Formula, Space group, Case, Theory, Remark, Result
Ga5Al7, C2/m, "neutral Ga vacancy (next to 8 Al and 4 Ga), 36-atom cell, Al-rich", PBEsol, doubtful, defect formation enthalpy ΔH_f 0.50 eV
Sr₂TlSbO₆, R3̄, "Ge_Tl defect, 1 in 4", r2SCAN+rVV10, -, ΔE_sub -1.84 eV
V₂Pd₃ intermetallic, Cmcm, "(001)-oriented surface, 4.3 Å film", PBEsol, -, γ_surf 1.92 J/m2
Sr₃Pd₇Al₂ intermetallic, R3̄m, -, MS-PBEl, -, calculated band gap 0.00 eV
WMoS₂Se₂, -, "Cl_S defect (next to 2 Mo and 1 W) in a sheet, 1 in 12", vdW-DF-cx, doubtful: it includes the strain energy of another functional's geometry, ΔE_sub 1.27 eV
Zn25Fe2Se27, I-4m2, middle pair, r2SCAN, -, shortest Fe···Fe pair distance d_min 5.643 Å
Ta6AlGe, Pm-3, "Si substituting for Al, 1 in 4", SCAN+rVV10, -, density of states within about 0.4 eV of the Fermi energy 0.951 states/eV per atom
Nb2CN, P-6m2, -, HSE06, -, density of states within about 0.4 eV of the Fermi energy 0.331 states/eV per atom
Ag₂Cu₃Al₈ intermetallic, Cmmm, "(110)-oriented surface, 20.5 Å film", r2SCAN, -, density of states within about 0.2 eV of the Fermi energy 0.259 states/eV per atom
Ca2Fe2Ge2N, C2/m, "(010) surface, 5.9 Å film", HSE06, doubtful: it includes the strain energy of another functional's geometry, γ_surf 0.37 J/m2
SrMg₃Cu intermetallic, P2₁/m, -, PBEsol, -, lowest zone-center optical phonon frequency (negative if imaginary) 46.08 cm^-1
Nb₈CN₃, P3̄m1, -, optPBE-vdW, -, density of states within about 0.4 eV of the Fermi energy 0.438 states/eV per atom
V₁₂MnAl₃ intermetallic, Pmmm, "neutral Va_Al defect (site 2 of 2), 32-atom cell, from the pure elements", HSE06, doubtful: it includes the strain energy of another functional's geometry, defect formation enthalpy ΔH_f 4.08 eV
indium gallium sulfide (InGaS₃), Cmc2₁, "freestanding sheet, 2 layers", r2SCAN+D3(BJ), -, electron affinity χ 4.54 eV
PtPd₃ intermetallic, I4/mmm, "(100)-oriented surface, 5.8 Å film", PET-OMAD-S (machine-learned potential), -, γ_surf 1.87 J/m2
titanium platinum selenide (TiPt₃Se₈), P2/m, -, r2SCAN+D3(BJ), -, average volume per atom 21.6 Å3/atom